hexagonal Tb2RhSi3 [P63/mmc, No. 194] | DFT-r2SCAN | Tb 5d partial density of states at the Fermi level per eV per Tb atom 0.33 | Rh 4d partial density of states at the Fermi level per eV per Rh atom 0.28 | Si 3p partial density of states at the Fermi level per eV per Si atom 0.15